Computed values

At the r2SCAN+rVV10 level, the (10-11) surface of Sr3Se2S (space group P-3m1) (ending in half a plane of S over Sr) shows a filled surface-state position with respect to the VB maximum of 0.29 eV and a directionally averaged tensile surface stress of 0.0 N/m. At the r2SCAN+U level, the (001) surface plane of CaVO$_3$ (calcium vanadium oxide) (space group P$\bar{1}$, #2) (Ca-terminated, with 3 O beneath) shows a filled surface-state position with respect to the VB maximum of 0.18 eV and a directionally averaged tensile surface stress of 0.3 N/m. At the r2SCAN+rVV10 level, the (10$\bar{1}$) surface plane of ordered SnSe$_{1.5}$S$_{0.5}$ (space group P$\bar{1}$, #2) (terminated by Se (out of Sn$_2$Se$_3$), with S, Sn$_2$Se$_2$ (out of Sn$_2$Se$_3$) and Sn$_2$Se$_3$ beneath) shows a filled surface-state position with respect to the VB maximum of 0.11 eV and a directionally averaged tensile surface stress of 0.5 N/m. At the r2SCAN meta-GGA level, the (011) surface of Cs2Na3TlO4 (space group P21/c) (ending in O over Na) shows a filled surface-state position with respect to the VB maximum of 0.29 eV and a directionally averaged tensile surface stress of 0.1 N/m. At the r2SCAN+rVV10 level, the (1$\bar{1}$1) surface plane of NaP$_{15}$ (sodium phosphide) (space group P$\bar{1}$, #2) (terminated by 3 P, with 3 P and 3 P beneath) shows a filled surface-state position with respect to the VB maximum of 0.12 eV and a directionally averaged tensile surface stress of 0.1 N/m. According to r2SCAN+rVV10, the (011) surface plane of nickel phosphorus trisulfide (space group C2/m, #12) (S-terminated, with S, NiP and S beneath) has a filled surface-state position with respect to the VB maximum of 0.16 eV, an energy separation of unfilled surface states below the conduction-band bottom of 0.50 eV and a directionally averaged tensile surface stress of -0.1 N/m. At the r2SCAN meta-GGA level, the (011) surface of CaP2O6 (space group P21/c) (ending in O over O (out of CaO), Ca, Ca (out of CaO), PO3, 2 O, P and 3 O) shows a filled surface-state position with respect to the VB maximum of 1.42 eV, an energy separation of unfilled surface states below the conduction-band bottom of 0.26 eV and a directionally averaged tensile surface stress of -0.3 N/m. According to r2SCAN meta-GGA, the (010) surface plane of ordered Ga$_{1.75}$Al$_{0.25}$O$_3$ (space group P$\bar{1}$, #2) (O-terminated, with Ga, O and Ga beneath) has a filled surface-state position with respect to the VB maximum of 0.54 eV and a directionally averaged tensile surface stress of -0.7 N/m. At the r2SCAN+U level, the (10$\bar{1}$) surface plane of Mn(PO$_4$)F (space group P$\bar{1}$, #2) (O-terminated, with PO beneath) shows a filled surface-state position with respect to the VB maximum of 0.16 eV and a directionally averaged tensile surface stress of -0.3 N/m. At the r2SCAN meta-GGA level, the (11$\bar{1}$) surface plane of barium aluminosilicate (space group C2/c, #15) (AlSi-terminated, with 2 O beneath) shows a filled surface-state position with respect to the VB maximum of 1.36 eV, an energy separation of unfilled surface states below the conduction-band bottom of 0.53 eV and a directionally averaged tensile surface stress of -0.3 N/m. At the r2SCAN meta-GGA level, the (0001) surface plane of CaCu$_2$S$_2$ (calcium copper sulfide) (space group P$\bar{3}$m1, #164) (Cu-terminated, with S beneath) shows a filled surface-state position with respect to the VB maximum of 0.29 eV and a directionally averaged tensile surface stress of 0.2 N/m. According to r2SCAN+U, the (001) surface plane of clinopyroxene manganese metagermanate (O-terminated, with O and O beneath) has a filled surface-state position with respect to the VB maximum of 0.34 eV and a directionally averaged tensile surface stress of 2.3 N/m. At the r2SCAN meta-GGA level, the (100) surface plane of monoclinic CaSi$_2$O$_5$ (O-terminated, with O and CaSi$_2$O beneath) shows a filled surface-state position with respect to the VB maximum of 0.23 eV, an energy separation of unfilled surface states below the conduction-band bottom of 0.58 eV and a directionally averaged tensile surface stress of 2.7 N/m. At the r2SCAN+U level, the (110) surface of Ti2VO6 (space group P42/mnm) (ending in 3 O over Ti4V2O6) shows a filled surface-state position with respect to the VB maximum of 0.46 eV and a directionally averaged tensile surface stress of 0.9 N/m. According to r2SCAN+rVV10, the (10$\bar{1}$3) surface plane of AlSiSe$_3$ (space group P$\bar{3}$1m, #162) (Se-terminated, with Se, half a layer of Si, Se, Al, Se and Se beneath) has a filled surface-state position with respect to the VB maximum of 0.11 eV and a directionally averaged tensile surface stress of 0.2 N/m. At the r2SCAN meta-GGA level, the (010) surface plane of monoclinic dysprosium oxide (space group C2/m, #12) (Dy$_2$O$_3$-terminated, with Dy$_2$O$_3$ beneath) (remark: 4f levels left out) shows a filled surface-state position with respect to the VB maximum of 0.27 eV, an energy separation of unfilled surface states below the conduction-band bottom of 0.90 eV and a directionally averaged tensile surface stress of 0.3 N/m. At the r2SCAN meta-GGA level, the (110) surface plane of Mg$_2$TaN$_3$ (magnesium tantalum nitride) (space group Cmc2$_1$, #36) (N-terminated, with MgTaN beneath) shows a filled surface-state position with respect to the VB maximum of 0.29 eV, an energy separation of unfilled surface states below the conduction-band bottom of 1.64 eV and a directionally averaged tensile surface stress of 1.1 N/m. At the r2SCAN+rVV10 level, the (101) surface of Ba(OH)I (space group Pnma) (ending in I over H) shows a filled surface-state position with respect to the VB maximum of 0.53 eV and a directionally averaged tensile surface stress of 0.3 N/m. At the r2SCAN meta-GGA level, the (100) surface plane of BaSnO$_2$ (barium tin oxide) (space group P2$_1$/c, #14) (Sn-terminated, with O beneath) shows a filled surface-state position with respect to the VB maximum of 0.38 eV, an energy separation of unfilled surface states below the conduction-band bottom of 0.13 eV and a directionally averaged tensile surface stress of -1.4 N/m. At the r2SCAN+rVV10 level, the (110) surface of La4N2Se3 (space group C2/c) (ending in Se over La) shows a filled surface-state position with respect to the VB maximum of 0.12 eV and a directionally averaged tensile surface stress of 0.5 N/m. At the r2SCAN+rVV10 level, the (010) surface plane of Ba$_2$Ge$_2$Te$_5$ (space group Pna2$_1$, #33) (Te-terminated, with GeTe, Te and Te beneath) shows a filled surface-state position with respect to the VB maximum of 0.23 eV and a directionally averaged tensile surface stress of 0.1 N/m. At the r2SCAN meta-GGA level, the (111) surface of SrZrF6 (space group Cmme) (ending in F over F and ZrF) shows a filled surface-state position with respect to the VB maximum of 0.29 eV and a directionally averaged tensile surface stress of 1.2 N/m. At the r2SCAN meta-GGA level, the (0001) surface plane of SrSnSi$_3$O$_9$ (space group P$\bar{6}$c2, #188) (terminated by half a layer of SrSn, with 3 O beneath) shows a filled surface-state position with respect to the VB maximum of 0.67 eV and a directionally averaged tensile surface stress of 0.3 N/m. According to r2SCAN+U, the (01$\bar{1}$5) surface plane of ZnMn$_3$O$_7$ (zinc manganese oxide) (space group R$\bar{3}$, #148) (O-terminated, with O, Zn, O (out of MnO$_2$), MnO (out of MnO$_2$), Mn, O and MnO beneath) has a filled surface-state position with respect to the VB maximum of 0.73 eV, an energy separation of unfilled surface states below the conduction-band bottom of 0.19 eV and a directionally averaged tensile surface stress of -0.5 N/m. At the r2SCAN+rVV10 level, the (100) surface plane of Ag$_3$TaTe$_2$Se$_2$ (space group Cmm2, #35) (Te-terminated, with half a layer of Ag and AgTaSe$_2$ beneath) shows a filled surface-state position with respect to the VB maximum of 0.14 eV and a directionally averaged tensile surface stress of 0.0 N/m. According to r2SCAN meta-GGA, the (0001) surface plane of yttrium fluoride (space group P$\bar{3}$c1, #165) (terminated by 3 F, with F beneath) has a filled surface-state position with respect to the VB maximum of 0.22 eV and a directionally averaged tensile surface stress of 2.2 N/m. According to r2SCAN meta-GGA, the (01$\bar{1}$) surface plane of calcium metagermanate wollastonite (space group P$\bar{1}$, #2) (O-terminated, with 2 O beneath) has a filled surface-state position with respect to the VB maximum of 1.41 eV, an energy separation of unfilled surface states below the conduction-band bottom of 0.41 eV and a directionally averaged tensile surface stress of 0.8 N/m. At the r2SCAN meta-GGA level, the (011) surface plane of monopotassium phosphoramidate (space group P2$_1$/c, #14) (O-terminated, with OH beneath) shows a filled surface-state position with respect to the VB maximum of 0.72 eV, an energy separation of unfilled surface states below the conduction-band bottom of 0.27 eV and a directionally averaged tensile surface stress of 0.1 N/m. At the r2SCAN meta-GGA level, the (113) surface plane of matlockite-type calcium fluorochloride (Cl-terminated, with Ca beneath) shows a filled surface-state position with respect to the VB maximum of 0.35 eV and a directionally averaged tensile surface stress of 0.2 N/m. According to r2SCAN meta-GGA, the (101) surface plane of beta-gadolinium molybdate (space group P$\bar{4}$2$_1$m, #113) (O-terminated, with O and O beneath) has a filled surface-state position with respect to the VB maximum of 0.36 eV and a directionally averaged tensile surface stress of 0.7 N/m. According to r2SCAN meta-GGA, the (100) surface plane of BaBi$_2$F$_8$ (barium bismuth fluoride) (space group C2/m, #12) (terminated by 2 F, with F beneath) has a filled surface-state position with respect to the VB maximum of 0.11 eV and a directionally averaged tensile surface stress of 0.9 N/m. At the r2SCAN meta-GGA level, the (100) surface plane of silica (space group P2$_1$/c, #14) (O-terminated, with Si beneath) shows a filled surface-state position with respect to the VB maximum of 1.55 eV, an energy separation of unfilled surface states below the conduction-band bottom of 0.28 eV and a directionally averaged tensile surface stress of 0.2 N/m.